* amorphous In-Ga-Zn-O (In:Ga:Zn = 1:3:2), O atom (neighbours Ga at 1.85 Å (which has 4 O), Ga at 1.87 Å (4 O), Zn at 2.14 Å (3 O), Zn at 2.31 Å (4 O); 2.53 Å from the defect) at an O vacancy (charge 0; the missing O was bonded to 1 Ga and 3 Zn; nearest metals Zn at 1.4 Å, Ga at 1.6 Å, Zn at 2.0 Å, Zn at 2.0 Å and Ga at 3.1 Å): r2SCAN with a full core hole (remark: such values missed their lab check; a learned potential made the glass) ΔE_onset (O K-edge XAS, relative to the same atom without the defect) 0.24 eV, shift in the center of gravity of the O K-edge absorption relative to the same atom without the defect -0.11 eV
* amorphous InGaZnO4, O atom (of a hydroxyl; neighbours Zn at 2.07 Å (which has 5 O), Zn at 2.09 Å (5 O), In at 2.26 Å (7 O); H at 0.988 Å; 0.99 Å from the defect) at interstitial H (charge +1; as a hydroxyl; nearest metals Zn at 2.2 Å, Zn at 2.4 Å, Zn at 2.7 Å, In at 2.7 Å and In at 2.9 Å): r2SCAN with a full core hole (remark: such values missed their lab check; a learned potential made the glass) ΔE_onset (O K-edge XAS, relative to the same atom without the defect) 1.64 eV, shift in the center of gravity of the O K-edge absorption relative to the same atom without the defect 0.60 eV
* amorphous In-Zn-O with In:Zn = 1:3, O atom (neighbours Zn at 1.98 Å (which has 4 O), Zn at 1.99 Å (4 O), Zn at 2.06 Å (3 O), In at 2.10 Å (5 O); 2.74 Å from the defect) at an O vacancy (charge 0; the missing O was bonded to 2 In and 2 Zn; nearest metals Zn at 1.6 Å, Zn at 1.8 Å, In at 1.9 Å, In at 2.8 Å and Zn at 2.9 Å): LAK with a full core hole on r2SCAN geometries (remark: such values missed their lab check; a learned potential made the glass) ΔE_onset (O K-edge XAS, relative to the same atom without the defect) -0.21 eV, shift in the center of gravity of the O K-edge absorption relative to the same atom without the defect -0.06 eV
* amorphous In-Ga-Zn-O (In:Ga:Zn = 1:1:2), O atom (neighbours Ga at 1.78 Å (which has 3 O), Zn at 1.96 Å (4 O), Zn at 2.02 Å (4 O); 3.41 Å from the defect) at an O vacancy (charge +2; the missing O was bonded to 1 In, 1 Ga and 2 Zn; nearest metals Zn at 2.4 Å, In at 2.5 Å, Zn at 2.7 Å, Zn at 2.9 Å and Ga at 3.0 Å): r2SCAN with a full core hole (remark: such values missed their lab check; a learned potential made the glass; includes a lasting rearrangement of the glass) ΔE_onset (O K-edge XAS, relative to the same atom without the defect) -1.05 eV, shift in the center of gravity of the O K-edge absorption relative to the same atom without the defect -0.14 eV
* amorphous In-Ga-Zn-O (In:Ga:Zn = 5:1:3), O atom (neighbours In at 2.08 Å (which has 5 O), In at 2.16 Å (6 O), In at 2.19 Å (5 O), In at 2.33 Å (6 O); 2.54 Å from the defect) at an O vacancy (charge 0; the missing O was bonded to 3 In and 1 Zn; nearest metals Zn at 1.6 Å, In at 2.0 Å, In at 2.2 Å, In at 2.4 Å and In at 3.6 Å): r2SCAN with a full core hole (remark: such values missed their lab check; a learned potential made the glass; it may ionize in a larger cell) ΔE_onset (O K-edge XAS, relative to the same atom without the defect) -0.35 eV, shift in the center of gravity of the O K-edge absorption relative to the same atom without the defect -0.13 eV
* amorphous In-Ga-Zn-O (In:Ga:Zn = 4:2:3), O atom (neighbours Zn at 2.00 Å (which has 5 O), In at 2.10 Å (4 O), In at 2.30 Å (5 O), In at 2.31 Å (5 O); 2.6 Å from the defect) at an O vacancy (charge 0; the missing O was bonded to 1 In, 1 Ga and 1 Zn; nearest metals Ga at 1.6 Å, Zn at 1.7 Å, In at 2.3 Å, In at 3.0 Å and Zn at 3.1 Å): r2SCAN with half a core hole (remark: such values missed their lab check; a learned potential made the glass) ΔE_onset (O K-edge XAS, relative to the same atom without the defect) -0.73 eV, shift in the center of gravity of the O K-edge absorption relative to the same atom without the defect -0.25 eV
* amorphous In-Ga-Zn-O (In:Ga:Zn = 2:1:2), O atom (neighbours Zn at 1.97 Å (which has 4 O), In at 2.13 Å (6 O), Zn at 2.13 Å (4 O), In at 2.15 Å (5 O); 2.89 Å from the defect) at an O vacancy (charge +2; the missing O was bonded to 2 Ga and 1 Zn; nearest metals Zn at 2.1 Å, Ga at 2.3 Å, Ga at 2.8 Å, Zn at 3.1 Å and In at 3.1 Å): r2SCAN with half a core hole (remark: such values missed their lab check; a learned potential made the glass) ΔE_onset (O K-edge XAS, relative to the same atom without the defect) -0.16 eV, shift in the center of gravity of the O K-edge absorption relative to the same atom without the defect 0.23 eV
* amorphous In-Ga-Zn-O (In:Ga:Zn = 5:1:6), O atom (neighbours Zn at 1.94 Å (which has 3 O), In at 2.09 Å (6 O), In at 2.16 Å (6 O); 3.1 Å from the defect) at an O vacancy (charge 0; the missing O was bonded to 1 In, 1 Ga and 1 Zn; nearest metals Zn at 1.5 Å, Ga at 1.7 Å, In at 2.7 Å, Zn at 3.2 Å and Zn at 3.4 Å): r2SCAN with a full core hole (remark: such values missed their lab check; a learned potential made the glass; it may ionize in a larger cell) ΔE_onset (O K-edge XAS, relative to the same atom without the defect) -0.26 eV, shift in the center of gravity of the O K-edge absorption relative to the same atom without the defect 0.13 eV
* amorphous In-Ga-Zn-O (In:Ga:Zn = 2:1:1), O atom (of a hydroxyl; neighbours In at 2.16 Å (which has 5 O), In at 2.22 Å (6 O); H at 0.980 Å; 0.98 Å from the defect) at interstitial H (charge +1; as a hydroxyl; nearest metals Zn at 2.5 Å, In at 2.6 Å, In at 2.7 Å, In at 2.9 Å and In at 3.2 Å): r2SCAN with a full core hole (remark: such values missed their lab check; a learned potential made the glass) ΔE_onset (O K-edge XAS, relative to the same atom without the defect) 1.91 eV, shift in the center of gravity of the O K-edge absorption relative to the same atom without the defect 0.91 eV
* amorphous In-Ga-Zn-O (In:Ga:Zn = 3:1:2), O atom (neighbours Ga at 1.81 Å (which has 4 O), Zn at 1.90 Å (5 O), In at 2.23 Å (6 O); 3.4 Å from the defect) at an O vacancy (charge 0; the missing O was bonded to 2 In and 1 Ga; nearest metals In at 1.7 Å, In at 2.3 Å, Ga at 2.4 Å, Ga at 3.1 Å and Zn at 3.5 Å): LAK with a full core hole on r2SCAN geometries (remark: such values missed their lab check; a learned potential made the glass; it may ionize in a larger cell) ΔE_onset (O K-edge XAS, relative to the same atom without the defect) -0.27 eV, shift in the center of gravity of the O K-edge absorption relative to the same atom without the defect 0.22 eV
* amorphous In-Zn-O with In:Zn = 1:1, O atom (of a hydroxyl; neighbours In at 2.19 Å (which has 5 O), In at 2.48 Å (6 O), In at 2.56 Å (6 O); H at 0.969 Å; 0.97 Å from the defect) at interstitial H (charge +1; as a hydroxyl; nearest metals Zn at 2.3 Å, Zn at 2.5 Å, In at 2.6 Å, Zn at 2.9 Å and In at 2.9 Å): r2SCAN with a full core hole (remark: such values missed their lab check; a learned potential made the glass) ΔE_onset (O K-edge XAS, relative to the same atom without the defect) 1.92 eV, shift in the center of gravity of the O K-edge absorption relative to the same atom without the defect 1.19 eV
* amorphous In-Ga-Zn-O (In:Ga:Zn = 1:3:6), O atom (neighbours Ga at 1.84 Å (which has 4 O), Zn at 2.04 Å (4 O), Zn at 2.06 Å (4 O), In at 2.20 Å (6 O); 3.68 Å from the defect) at an O vacancy (charge +2; the missing O was bonded to 2 In, 1 Ga and 1 Zn; nearest metals In at 2.0 Å, Zn at 2.2 Å, Ga at 2.3 Å, In at 2.7 Å and Zn at 3.3 Å): r2SCAN with a full core hole (remark: such values missed their lab check; a learned potential made the glass; includes a lasting rearrangement of the glass) ΔE_onset (O K-edge XAS, relative to the same atom without the defect) 0.08 eV, shift in the center of gravity of the O K-edge absorption relative to the same atom without the defect 0.21 eV
* amorphous In-Ga-O with In:Ga = 1:1, O atom (of a hydroxyl; neighbours Ga at 1.95 Å (which has 5 O), In at 2.09 Å (6 O), In at 2.49 Å (6 O); H at 0.971 Å; 0.97 Å from the defect) at interstitial H (charge +1; as a hydroxyl; nearest metals Ga at 2.5 Å, Ga at 2.6 Å, In at 2.7 Å, In at 3.0 Å and In at 3.0 Å): LAK with a full core hole on r2SCAN geometries (remark: such values missed their lab check; a learned potential made the glass) ΔE_onset (O K-edge XAS, relative to the same atom without the defect) 2.55 eV, shift in the center of gravity of the O K-edge absorption relative to the same atom without the defect 1.03 eV
* amorphous In-Ga-Zn oxide (In:Ga:Zn = 3:1:1), O atom (neighbours In at 2.10 Å (which has 5 O), In at 2.12 Å (6 O), In at 2.12 Å (5 O); 2.23 Å from the defect) at an O vacancy (charge +2; the missing O was bonded to 3 In; nearest metals In at 2.2 Å, In at 2.2 Å, In at 2.7 Å, In at 3.4 Å and In at 3.6 Å): r2SCAN with a full core hole (remark: such values missed their lab check; a learned potential made the glass; includes a lasting rearrangement of the glass) ΔE_onset (O K-edge XAS, relative to the same atom without the defect) 0.15 eV, shift in the center of gravity of the O K-edge absorption relative to the same atom without the defect -0.30 eV
* amorphous In-Ga-Zn oxide (In:Ga:Zn = 1:1:4), O atom (neighbours Ga at 1.90 Å (which has 4 O), Zn at 2.02 Å (5 O), Zn at 2.07 Å (4 O), Zn at 2.10 Å (5 O); 3.96 Å from the defect) at an O vacancy (charge 0; the missing O was bonded to 1 In, 1 Ga and 1 Zn; nearest metals Ga at 1.4 Å, Zn at 1.5 Å, In at 2.8 Å, Ga at 3.3 Å and Zn at 3.5 Å): r2SCAN with a full core hole (remark: such values missed their lab check; a learned potential made the glass) ΔE_onset (O K-edge XAS, relative to the same atom without the defect) -0.23 eV, shift in the center of gravity of the O K-edge absorption relative to the same atom without the defect -0.19 eV
* amorphous Ga2O3, O atom (neighbours Ga at 1.85 Å (which has 4 O), Ga at 1.89 Å (5 O), Ga at 2.04 Å (5 O); 2.37 Å from the defect) at an O vacancy (charge +2; the missing O was bonded to 3 Ga; nearest metals Ga at 2.1 Å, Ga at 2.1 Å, Ga at 2.3 Å, Ga at 2.7 Å and Ga at 3.1 Å): r2SCAN with half a core hole (remark: such values missed their lab check; a learned potential made the glass) ΔE_onset (O K-edge XAS, relative to the same atom without the defect) 0.20 eV, shift in the center of gravity of the O K-edge absorption relative to the same atom without the defect -0.08 eV
* amorphous In-Ga-Zn-O (In:Ga:Zn = 1:2:1), O atom (neighbours Ga at 1.87 Å (which has 4 O), In at 2.11 Å (5 O), In at 2.22 Å (6 O), In at 2.58 Å (4 O); 2.07 Å from the defect) at an O vacancy (charge 0; the missing O was bonded to 3 In and 1 Ga; nearest metals In at 1.3 Å, Ga at 2.0 Å, In at 2.4 Å, In at 2.5 Å and Zn at 3.1 Å): r2SCAN with a full core hole (remark: such values missed their lab check; a learned potential made the glass) ΔE_onset (O K-edge XAS, relative to the same atom without the defect) -0.04 eV, shift in the center of gravity of the O K-edge absorption relative to the same atom without the defect 0.14 eV